AlIn3Sc4N8 in Pmm2, no. 25, substitutional C on the N site (C_N) (site 3 of 6), on 1 of 16 sublattice sites
functional: hybrid DFT (HSE06)
remark: doubtful
total spin magnetic moment of the cell: 0.000 μB
maximum site-projected spin moment: 0.000 μB

ordered InP0.8As0.2 in I-4, no. 82
functional: PET-OMat-S (machine-learned potential)
bulk modulus K: 56 GPa

Sc2S2Se in Immm, Ti substituting for Sc, 1 in 18
functional: DFT-PBEsol
remark: doubtful: the cell isn't fully relaxed
substitution energy E_sub: 1.73 eV

Y2AuP2O in C2/m, (110) surface, 3.8 Å film
functional: hybrid DFT (HSE06)
EA: 4.22 eV